MnZr gate electrode on amorphous alumina by r²SCAN (remark: a learned potential made the glass) => electrode work function (WF) after interface cleavage 3.333 eV, work of separation W$_{sep}$ without relaxation 3.053 J/m^2
I4/mmm Pt2Si(100) on Cmcm BaCu4S3(011) by r2SCAN+rVV10 (remark: this method failed a lab check: work of separation) => work of separation per unit area 1.47 J/m^2
monoclinic titanium monoxide (20$\bar{1}$)/tetragonal magnesium silicon arsenide (001) by r2SCAN+rVV10 (remark: this method failed a lab check: work of separation) => work of separation per unit area 1.84 J/m^2
a-SiO$_2$/mostly crystalline HfO$_2$ interface with a 50/50 Ba/P mixed-oxide layer by r²SCAN (remark: a learned potential made the glass) => ΔV$_T$ -0.840 V, change in thickness on adding the layer 3.448 Å, formation energy E$_f$ per cation (crystalline oxide reference) -1.714 eV
tetragonal tungsten monoboride (001)/orthorhombic yttrium fluoride (010) by r2SCAN+rVV10 (remark: this method failed a lab check: work of separation) => work of separation per unit area 0.36 J/m^2
calcium fluoride (110) covered by tin(100) by r2SCAN+rVV10 (remark: this method failed a lab check: a work of adhesion's change between two substrates) => interface separation energy 0.34 J/m^2, work of adhesion (limited to the metal's work of cohesion) 0.34 J/m^2, contact angle θ 115 °
As_Si at the SiO$_2$/Si(001) interface, interface model with a dimer, 2D concentration of 1.69×10¹⁴ atoms per cm² by HSE (remark: includes band bending; an idealized interface; this method failed its lab check) => electron potential energy step due to the dopant, SiO$_2$ side minus Si side -0.51 eV
tetragonal molybdenum disilicide (001)/4H silicon carbide (10$\bar{1}$0) by r2SCAN+rVV10 => minimum distance across the interface d$_{min}$ 1.95 Å, interface dipole -0.10 eV
largely disordered NiZr gate electrode on amorphous hafnium oxide by r²SCAN (remark: a learned potential made the glass; this method failed its lab check) => effective workfunction Φ$_{eff}$ 3.731 eV
1L molybdenum diselenide contacted by niobium(110) by r2SCAN+rVV10 with HSE06 band edges (remark: this method failed a lab check: a barrier's change between two contacts, against spectra) => Schottky barrier height for electrons 0.76 eV, Schottky barrier height for holes 1.045 eV
Mo$_3$S$_4$/germanium(001) interface by r2SCAN with HSE06 band edges (remark: this method failed its lab check) => Schottky barrier height for electrons 0.63 eV, Schottky barrier height for holes 0.02 eV
Pnma LaInO3(110) on P-3m1 MgAl2C2(0001) by r2SCAN+rVV10 => work of separation per unit area 1.57 J/m^2, minimum distance across the interface d$_{min}$ 1.81 Å, interface dipole 0.01 eV
I-42d CdSnAs2(110) on I-42d CdSnP2(110) by r2SCAN+rVV10 with dielectric-dependent hybrid r2SCAN band edges (remark: not checked against measurements) => valence band discontinuity ΔE$_v$ (positive if higher in CdSnAs$_2$) 0.43 eV, conduction band discontinuity ΔE$_c$ (positive if higher in CdSnAs$_2$) -0.67 eV
lanthanum oxyorthosilicate (100) covered by cobalt(0001) by r2SCAN+rVV10 with HSE06 band edges => Schottky barrier height for electrons 2.57 eV
hexagonal LiPd(10$\bar{1}$1)/rhombohedral calcium carbonate (10$\bar{1}$4) by r2SCAN+rVV10 => minimum distance across the interface d$_{min}$ 1.88 Å, interface dipole 0.38 eV
I-42d CuInSe2(103) on I-42d CuInS2(103), fit 3 by HSE (remark: not checked against measurements) => valence band discontinuity ΔE$_v$ (positive if higher in CuInSe$_2$) 0.20 eV, conduction band discontinuity ΔE$_c$ (positive if higher in CuInSe$_2$) -0.26 eV [measured: the interface of CuInS2 with CuInSe2 (chalcopyrite): valence band offset = 0.87 eV (in size, XPS)]